- α-tungsten monoboride (I4$_{1}$/amd): DFT (PBEsol) density of states N(E) averaged over approximately E$_{F}$ ± 0.4 eV 0.309 states/eV per atom
- pyrite-type platinum diantimonide: r²SCAN+D3(BJ) density of states N(E) averaged over approximately E$_{F}$ ± 0.4 eV 0.136 states/eV per atom
- PtNiGe (I$\bar{4}$m2), zinc dopant on a nickel site ($\mathrm{Zn_{Ni}}$), dopant: Zn, 20%: revPBE density of states N(E) averaged over approximately E$_{F}$ ± 0.4 eV 0.384 states/eV per atom
- Hf$_{2}$TiC$_{3}$ (I4/mmm), boron dopant on a carbon site ($\mathrm{B_{C}}$) (next to 5 Hf and 1 Ti), 1 in every 15 substituted: DFT (r2SCAN) density of states N(E) averaged over approximately E$_{F}$ ± 0.4 eV 0.164 states/eV per atom
- L10 PdAu: DFT (PBEsol) (remark: doubtful) density of states N(E) averaged over approximately E$_{F}$ ± 0.4 eV 0.718 states/eV per atom, ΔE$_{mix}$ vs. Fm$\bar{3}$m Pd and Fm$\bar{3}$m Au -79.94 meV atom⁻¹
- Ta$_{6}$CN$_{2}$ (P$\bar{3}$1m), neutral tantalum vacancy ($\mathrm{V_{Ta}}$), 27 atoms/cell: DFT (r2SCAN) density of states N(E) averaged over approximately E$_{F}$ ± 0.4 eV 0.346 states/eV per atom
- Ti$_{2}$CN (P4/mmm), phosphorus dopant on a carbon site ($\mathrm{P_{C}}$), 1 in every 8 substituted: DFT (PBEsol) density of states N(E) averaged over approximately E$_{F}$ ± 0.4 eV 0.332 states/eV per atom
- CaCu5-type SrCu$_{5}$, zirconium dopant on a strontium site ($\mathrm{Zr_{Sr}}$), dopant: Zr, 16.7%: DFT (PBEsol) density of states N(E) averaged over approximately E$_{F}$ ± 0.4 eV 0.467 states/eV per atom
- GeSi3C3Sn (Cm): revTPSS density of states N(E) averaged over approximately E$_{F}$ ± 0.4 eV 0.096 states/eV per atom
- TaPbSe2 (P-6m2), W substituting for Ta, 25% W: DFT (r2SCAN) density of states N(E) averaged over approximately E$_{F}$ ± 0.4 eV 0.225 states/eV per atom
- TiCd (P4/nmm), lead dopant on a cadmium site ($\mathrm{Pb_{Cd}}$), dopant: Pb, 25%: DFT (PBEsol) density of states N(E) averaged over approximately E$_{F}$ ± 0.4 eV 0.723 states/eV per atom
- TaNbC (P3m1), neutral oxygen interstitial ($\mathrm{O_{i}}$), 27 atoms/cell: SCAN density of states N(E) averaged over approximately E$_{F}$ ± 0.4 eV 0.368 states/eV per atom
- PbCdTe$_{2}$ (R$\bar{3}$m), neutral lead on the tellurium site ($\mathrm{Pb_{Te}}$), 28 atoms/cell: DFT (LDA) density of states N(E) averaged over approximately E$_{F}$ ± 0.4 eV 0.264 states/eV per atom
- zirconium nitride (P6$_{3}$/mmc): optB86b-vdW density of states N(E) averaged over approximately E$_{F}$ ± 0.4 eV 0.282 states/eV per atom
- W (Im-3m), neutral B interstitial, 32-atom cell: DFT (r2SCAN) density of states N(E) averaged over approximately E$_{F}$ ± 0.4 eV 0.441 states/eV per atom
- CoNiSi$_{4}$ (P4/mmm): DFT (r2SCAN) density of states N(E) averaged over approximately E$_{F}$ ± 0.4 eV 0.176 states/eV per atom
- rock-salt NbC (Fm-3m), Sn substituting for Nb, 1 in 16: DFT (PBEsol) density of states N(E) averaged over approximately E$_{F}$ ± 0.4 eV 0.368 states/eV per atom
- Mg$_{12}$CdAgIn$_{2}$ (I4/mmm): DFT (PBE) density of states N(E) averaged over approximately E$_{F}$ ± 0.4 eV 0.411 states/eV per atom, alloy formation enthalpy from the P4/mmm parent compounds Mg$_{6}$AgIn and Mg$_{6}$CdIn 1.558 meV atom⁻¹
- W$_{2}$MoReS$_{8}$, sheet: DFT (r2SCAN) (remark: doubtful: a missing or small moment may come from starting with too little spin, or none) density of states N(E) averaged over approximately E$_{F}$ ± 0.4 eV 0.353 states/eV per atom
- V$_{6}$AlSb (Pm$\bar{3}$): DFT (PBEsol) density of states N(E) averaged over approximately E$_{F}$ ± 0.4 eV 1.208 states/eV per atom
- ZrTi$_{3}$Si$_{4}$ (Pm): DFT (r2SCAN) (remark: doubtful: the average over energy may be far from the value at the Fermi level itself, and can even change the other way) density of states N(E) averaged over approximately E$_{F}$ ± 0.4 eV 0.366 states/eV per atom
- ZrTi$_{2}$N$_{3}$ (P$\bar{3}$m1), neutral interstitial nitrogen ($\mathrm{N_{i}}$), 24 atoms/cell: DFT (LDA) density of states N(E) averaged over approximately E$_{F}$ ± 0.4 eV 0.351 states/eV per atom
- aluminum diboride (P6/mmm), iron dopant on an aluminum site ($\mathrm{Fe_{Al}}$), 1 in every 8 substituted: DFT (r2SCAN) density of states N(E) averaged over approximately E$_{F}$ ± 0.4 eV 0.158 states/eV per atom
- titanium oxybromide (Pmmn), tellurium dopant on a bromine site ($\mathrm{Te_{Br}}$), dopant: Te, 25%: r²SCAN+rVV10 density of states N(E) averaged over approximately E$_{F}$ ± 0.4 eV 0.589 states/eV per atom